Calculated properties

## β-Ga<sub>2</sub>O<sub>3</sub>, bromine dopant on an oxygen site (Br<sub>O</sub>), O site, CN = 3 (Ga), d<sub>avg</sub> = 1.91 Å, M = 0 μB (q = +3), 1 μB (q = +2)
HISS results
remark: one charge is never the lowest (negative U); such values missed their lab check
vertical emission energy if radiative (electron capture at charge +3): 1.26 eV